Computed values

Formula & Space group & Case & Theory & Remark & Result \\
\hline
NbSSe & P-6m2 & +1.5% biaxial strain in the (0001) plane & vdW-DF2 & doubtful & electronic density of states near the Fermi level (within about 0.4 eV) 0.726 states/eV per atom \\
LaAlSi & #109 & - & LDA & - & average volume per atom 22 Å³ per atom \\